Simulation summary

Calculations on Al2MgCGe [P3m1, No. 156] with BLYP yield an electronic density of states near the Fermi level (within about 0.2 eV) of 0.162 states/eV per atom.
With LDA, we obtain for hexagonal WC [P-6m2, No. 187] (-4.5% isotropic strain within the (0001) plane) an electronic density of states near the Fermi level (within about 0.2 eV) of 0.140 states/eV per atom.
With vdW-DF-cx, we obtain for hexagonal MoP an electronic density of states near the Fermi level (within about 0.2 eV) of 0.388 states/eV per atom and a mean Fermi velocity ⟨v_F⟩ of 6.233 10⁵ m/s.
With rVV10, we obtain for ReMoS4 [P-6m2, No. 187] (at 1 GPa) an electronic density of states near the Fermi level (within about 0.2 eV) of 0.564 states/eV per atom, a spin polarization near the Fermi level of 18.74 % and a maximum local spin moment of 0.305 μ_B.